Task: estimate the HSE06 result for a N4 Sc4 Zr1(100) slab [#87] (film 10.7 angstroms in thickness).
Answer: electron work function 2.32 eV

Q: What does r2SCAN give for a Pd2 Zn5(100) slab [#127] (film 13.1 angstroms in thickness)?
A: The average nearest-neighbour interatomic distance is 2.562 Å, the separation of the film's two opposite outermost atomic planes is 12.32 Å and the shortest interatomic contact is 2.486 Å.

Q: What does LDA give for a Ge1 Ti3(100) slab [#63] (film 9.0 angstroms in thickness)?
A: The electron work function is 3.16 eV.

Q: What does PBEsol give for the (110) surface of MgYAuAg [F-43m] (4.9 Å film)?
A: The γ_surf is 1.07 J m⁻².